Computed values

## AlGaInN3 (No. 156), point defect Al_{Ga}⁰ (site 1 of 2), 36-atom cell
PBEsol results
average outward relaxation of the first-neighbor shell around the defect: -0.048 Å
greatest distance moved by any host atom: 0.049 Å

## N2TiZr (No. 123), point defect V_{Zr}⁰, under +1.5% of biaxial strain in the (001) plane, 32-atom cell
PBEsol results
average outward relaxation of the first-neighbor shell around the defect: 0.013 Å
greatest distance moved by any host atom: 0.131 Å

## Mo2SSe2Te (No. 156), point defect V_{Se}⁰ (site 2 of 2), 24-atom cell
PBE+D3(BJ) results
average outward relaxation of the first-neighbor shell around the defect: -0.022 Å
greatest distance moved by any host atom: 0.039 Å

## Al5W (No. 182), point defect V_{Al}⁰ (site 2 of 3), 36-atom cell
PBE results
average outward relaxation of the first-neighbor shell around the defect: -0.026 Å
greatest distance moved by any host atom: 0.146 Å

## PdPtTe2 (No. 160), point defect Pd_{Pt}⁰, 28-atom cell
rev-vdW-DF2 results
average outward relaxation of the first-neighbor shell around the defect: 0.002 Å
greatest distance moved by any host atom: 0.012 Å

## Ge4SeSnTe4 (No. 8), point defect V_{Te}⁰ (site 2 of 4), 30-atom cell
rVV10 results
average outward relaxation of the first-neighbor shell around the defect: -0.307 Å
greatest distance moved by any host atom: 0.311 Å

## La2NiO6Zn (No. 148), point defect La_{Ni}⁰, 40-atom cell
PBEsol results
average outward relaxation of the first-neighbor shell around the defect: 0.277 Å
greatest distance moved by any host atom: 0.542 Å

## Br3Cl3Ru2 (No. 38), point defect V_{Br}⁰ (site 2 of 2), 32-atom cell
rev-vdW-DF2 results
average outward relaxation of the first-neighbor shell around the defect: 0.121 Å
greatest distance moved by any host atom: 0.185 Å